DFT (r2SCAN) gives BaW2S6 (C2/m) an atomic volume of 25 Å³/atom.